Computed values

ordered Zr<sub>0.5</sub>Ti<sub>0.5</sub>O<sub>2</sub> (No. 115), at 20 gigapascals by r2SCAN -> volume 10 Å³/atom
Li<sub>2</sub>TaSbO<sub>6</sub> (No. 148) by PBEsol -> volume 10 Å³/atom
ScIn3N4 (Pm-3m) by LDA -> volume 12 Å³/atom
ZrTiN2O (Cc), -2% biaxial strain in the (001) plane by PBE -> volume 12 Å³/atom